First-principles data

r2SCAN meta-GGA gives an Ir substitutional on Mo in MoC [#187] a Bader charge of Ir of 0.32 e, a magnetic moment of Ir of 0 μB, a relaxation volume of -0.8 Å³, a shortest Ir-C distance of 2.20 Å and a shortest Ir-Mo distance of 2.82 Å. r2SCAN ΔSCF gives an In atom (with a share of the trapped electrons; neighbours O at 2.05, 2.14, 2.34 and 2.41 Å; nearest metal Ga at 2.78 Å; 1.84 Å from the defect) at an O vacancy (charge 0; the missing O was bonded to 3 In and 1 Ga; nearest metals Ga at 1.6 Å, In at 1.8 Å, In at 2.6 Å, In at 2.7 Å and Ga at 3.2 Å) in amorphous In-Ga-Zn oxide (In:Ga:Zn = 1:4:1) (remark: not checked against measurements; a learned potential made the glass) a core-level In 3d binding-energy shift (relative to its element's mean in the defect-free film) of 0.13 eV.